Simulation summary

Na3TaTe4 in No. 160 | hybrid DFT (HSE06) | a: 11.38 Å | length of lattice vector c: 6.949 Å | ρ: 4.856 g/cm^3 | nearest-neighbor distance averaged over all atoms: 2.871 Å | average distance between Ta and its 4 nearest neighbours: 2.617 Å
BaFeO5Sr2, film with its surfaces parallel to the (010) planes, about 12 Å thick (on the ordered crystal's own axes) | DFT (PBEsol) (remark: doubtful) | DOS within ~0.2 eV of E_F: 0.171 states/eV per atom | degree of spin polarisation around E_F: -52.31 %
AsGaIn2P2 in No. 8 | RS-DDH | calculated widest gap in the density of states around E_F: 1.067 eV | calculated E_gap (HOMO-LUMO): 1.067 eV
Zr2IrNi3Si4 in P-4m2, Ta substituting for Zr, 1 in 8 | SCAN+rVV10 | DOS within ~0.4 eV of E_F: 0.354 states/eV per atom
HfNTi in No. 156, (11-20) surface plane, 6.2 Å film | DFT (PBEsol) | surface energy per unit area: 2.47 J m⁻²
AlFe2MnNb2 in No. 63 | DFT (r2SCAN) | ρ: 7.565 g/cm^3 | nearest-neighbor distance averaged over all atoms: 2.541 Å | a: 4.846 Å | length of lattice vector b: 8.516 Å | length of lattice vector c: 8.072 Å | average distance between Mn and its 12 nearest neighbours: 2.662 Å
GeSi2Ti5 in No. 40, Ti_Ge^{×}, 32-atom cell | DFT (r2SCAN) | DOS within ~0.4 eV of E_F: 0.726 states/eV per atom
AuO2Rh in No. 194 | MACE-MPA-0 (machine-learned potential) | volume: 13.1 Å3/atom
Ca3Rh in No. 62 | TM | DOS within ~0.4 eV of E_F: 0.582 states/eV per atom
Al2InPd8 in No. 2, V_Al^{×}, 33-atom cell | hybrid DFT (HSE06) (remark: doubtful: the average over energy may be far from the value at the Fermi level itself, and can even change the other way) | DOS within ~0.4 eV of E_F: 0.286 states/eV per atom
galena (PbS) in Fm-3m, Ir substituting for Pb, 6.25% Ir | B3PW91 (remark: doubtful) | net spin magnetic moment per cell: 0.477 μB | largest atomic spin magnetic moment: 0.167 μB
Ti2VC3 in I4/mmm, (100) surface, 9.0 Å film | DFT (r2SCAN) | nearest-neighbor distance averaged over all atoms: 2.050 Å | geometric slab thickness excluding atomic radii: 7.569 Å | separation of the closest pair of atoms: 1.954 Å
Al2IrSc in No. 63, (001) surface plane, 14.0 Å film | hybrid DFT (HSE06) | E_vac − E_F: 4.02 eV
AlInMg4Pt2 in No. 187, (11-20) surface plane, 6.7 Å film | DFT (r2SCAN) | calculated VBM–CBM gap: 0.00 eV
Ge3Si in No. 143, V_Si^{×} (site 3 of 3), 72-atom cell | GFN1-xTB (tight binding) | calculated E_gap (HOMO-LUMO): 0.000 eV
C4NbTa2Ti in No. 99, (110) surface plane, 4.4 Å film | PBEsol+DMFT | long-time d-shell moment in the paramagnet (maximum over sites): 0.088 μB | maximum equal-time d-shell moment: 1.662 μB | QP mass enhancement: 1.055
2H-NbS2 | DFT-LDA | DOS within ~0.4 eV of E_F: 0.713 states/eV per atom
α-MnMoO4, Al_Mn (site 2 of 2), 25% Al | DFT (r2SCAN) (remark: not the ground state) | net spin magnetic moment per cell: 16 μB | largest atomic spin magnetic moment: 4.211 μB
Ni2Cu3Al3 in P-62m, (10-10) surface, 16.8 Å film | HSEsol | DOS within ~0.2 eV of E_F: 0.278 states/eV per atom
Mo2NbTa in No. 35 | r2SCAN+SOC (remark: doubtful: it includes the strain energy of another functional's geometry) | ΔE_f: -0.07 eV/atom
FeGa3 in No. 136, Pt_Fe, 1 in 8 | DFT (r2SCAN) (remark: doubtful) | a: 6.240 Å | length of lattice vector c: 6.538 Å | doped-site bond distance d_avg, averaged over the 9 nearest neighbours: 2.580 Å | relative change in volume per atom: 2.447 %
Mg14InSn in P4/mmm | DFT (PBEsol) | DOS within ~0.4 eV of E_F: 0.407 states/eV per atom
Ge3SeSn2Te4 in No. 160, (11-20) surface plane, 4.3 Å film | DFT (r2SCAN) | EA: 3.92 eV
Zn4P6N12Se in I-43m | DD-r2SCANH | calculated widest gap in the density of states around E_F: 6.757 eV | calculated E_gap (HOMO-LUMO): 6.757 eV